Computed values

According to r²SCAN+rVV10, the yttrium scandium sulfide Y3ScS6 (space group No. 11) has a bulk modulus of 92 GPa.
At the r²SCAN+rVV10 level, the rubidium lithium hafnium telluride Rb7LiHf22Te48 (space group No. 1) shows a bulk modulus of 29 GPa.
According to PBEsol, Ni2AlSn2 (space group P-3m1) has a bulk modulus of 107 GPa.
According to r2SCAN, O13Si3SrY4 (space group No. 11) has a bulk modulus of 120 GPa.
According to r2SCAN, the holmium palladium silicide HoPd2Si (space group No. 62) has a bulk modulus of 140 GPa.
At the r2SCAN level, B2C14CsLi (space group No. 10) shows a bulk modulus of 115 GPa.
According to LDA, double perovskite Ba2LuNbO6 has a bulk modulus of 167 GPa.
At the r2SCAN level, the yttrium aluminum carbide YAlC (space group No. 63) shows a bulk modulus of 107 GPa.
At the r2SCAN level, Ba2O5Sr (space group No. 139) shows a bulk modulus of 79 GPa.
At the r2SCAN level, the silver niobium oxide AgNbO3 (space group No. 161) shows a bulk modulus of 146 GPa.
At the r2SCAN level, YRh2 intermetallic (space group No. 227) shows a bulk modulus of 167 GPa.
According to r²SCAN+rVV10, CrV5F24 (space group P2) has a bulk modulus of 36 GPa.
According to r2SCAN, TiRu2Zn2 intermetallic (space group No. 139) has a bulk modulus of 178 GPa.
At the PBEsol level, F48KNbPd7Zn7 (space group No. 1) shows a bulk modulus of 31 GPa.
According to r2SCAN, Sc2Ti3O9 (space group C2/c) has a bulk modulus of 191 GPa.
According to r2SCAN, Zn21NiIn2Te24 (space group Pm) has a bulk modulus of 49 GPa.